{"formula": "TiWCrMn", "sg": "F-43m", "xc": "DFT (r2SCAN)", "ε_2 at 0.5 eV excluding the intraband (Drude) term": 69, "ε_2 at 0.75 eV excluding the intraband (Drude) term": 27, "ε_2 at 1 eV excluding the intraband (Drude) term": 22, "ε_2 at 1.25 eV excluding the intraband (Drude) term": 19, "ε_2 at 1.5 eV excluding the intraband (Drude) term": 23, "ε_2 at 2 eV excluding the intraband (Drude) term": 33}
{"formula": "PdCuSn", "sg": "I4mm", "xc": "DFT (r2SCAN)", "ratio of absorption cross-section to particle volume for a small sphere suspended in water at wavelengths of 400 to 700 nm [μm²/μm³]": 23, "ratio of absorption cross-section to particle volume for a small sphere suspended in water at wavelengths of 700 to 1350 nm [μm²/μm³]": 3.3}
{"formula": "MgRu2O6", "sg": "P321", "xc": "DFT (r2SCAN)", "mean net atomic charge of Mg from Bader analysis [e]": 1.76, "mean net atomic charge of Ru from Bader analysis [e]": 2.14, "mean net atomic charge of O from Bader analysis [e]": -1.00}
{"formula": "MgZnPbAs2", "sg": "P3m1", "xc": "DFT (r2SCAN)", "principal component of the electric field gradient at the magnesium site [×10²¹ V/m²]": 0.088, "(V_xx − V_yy)/V_zz at the Mg site": 0.00, "modulus of the magnesium nuclear quadrupole coupling e²Qq/h [MHz]": 0.424, "highest Mg NQR frequency [MHz]": 0.127, "principal component of the electric field gradient at the zinc site [×10²¹ V/m²]": 2.53, "(V_xx − V_yy)/V_zz at the Zn site": 0.00}
{"formula": "Ra2LaCu2CoO7", "sg": "Pmmm", "xc": "r²SCAN+U", "remark": "One compound that might be among its lowest competing phases, Ra8Co7O21 (structure by analogy, space group Fdd2, with 72 atoms in its primitive cell), went uncalculated, so the energy above the hull may be too low", "energy above hull (E_hull) [meV/atom]": 25}
{"formula": "La3Mg", "sg": "I4/mmm", "xc": "DFT (r2SCAN)", "ħω_p (intraband, unscreened) [eV]": 3.39, "minimum unscreened ħω_p over polarizations [eV]": 3.14, "lowest plasmon energy [eV]": 10.02, "Q_LSP (−ε′/ε″) at 633 nm": 0.78, "solar absorptance of an opaque sample [%]": 29, "fraction of daylight transmitted by a 10-nm-thick film [%]": 23}
{"formula": "Tl2Sn3S6", "sg": "C2/m", "xc": "r²SCAN+rVV10", "ΔE_f [eV per atom]": -0.46}
{"formula": "TlGa3Cl8", "sg": "C2/m", "xc": "r²SCAN+rVV10", "ΔE_f [eV per atom]": -1.29}
{"formula": "LaNiRuP2", "sg": "I-4m2", "xc": "DFT (r2SCAN)", "logarithmic volume derivative of the magnetic moment": 0.69, "inverse volume compressibility [GPa]": 118}
{"formula": "MnPd7Sb2Te2", "sg": "I4/mmm", "xc": "DFT (r2SCAN)", "mean net atomic charge of Mn from Bader analysis [e]": 0.95, "mean net atomic charge of Pd from Bader analysis [e]": -0.31, "mean net atomic charge of Sb from Bader analysis [e]": 0.54, "mean net atomic charge of Te from Bader analysis [e]": 0.07}
{"formula": "KMn3FeO8", "sg": "Cm", "xc": "DFT (r2SCAN)", "average on-site plus induced spin moment μ_s per Fe [Bohr magnetons]": 4.73}
{"formula": "MnCr2HfS6", "sg": "R3", "xc": "DFT (r2SCAN)", "absolute value of the spin moment μ_S at the Mn site (SOC included) [Bohr magnetons]": 4.18, "absolute value of the spin moment μ_S at the Cr site (SOC included) [Bohr magnetons]": 2.70, "total spin magnetization with SOC [μB per formula unit]": 1.00}